## O-site vacancy in 1:2 In:Zn amorphous oxide (cation atomic ratio)
DD-PBE0 results
remark: a learned potential made the glass; not checked against measurements; some of its traps are shallow in r2SCAN, and may ionise in a larger cell
SD over samples of the (+2/0) charge-transition level between the most stable sites of each charge: 0.11 eV

## interstitial H in non-crystalline In-Mg oxide of metal ratio In:Mg = 5:1
HISS results
remark: a learned potential made the glass; not checked against measurements; some of its traps are shallow in r2SCAN, and may ionise in a larger cell
SD over samples of the (+1/-1) charge-transition level between the most stable sites of each charge: 0.18 eV

## an O vacancy in amorphous In-Ga oxide (In:Ga = 3:1)
DFT-r2SCAN results
remark: a learned potential made the glass; not checked against measurements; the RPA puts such levels lower in energy; some of its traps are shallow in r2SCAN, and may ionise in a larger cell
SD over samples of the (+2/0) charge-transition level between the most stable sites of each charge: 0.10 eV

## interstitial H in non-crystalline Sn-Zn oxide of metal ratio Sn:Zn = 1:2
DFT-HSE06 results
remark: a learned potential made the glass; not checked against measurements; the RPA puts such levels lower in energy; some of its traps are shallow in r2SCAN, and may ionise in a larger cell
SD over samples of the (+1/-1) charge-transition level between the most stable sites of each charge: 0.20 eV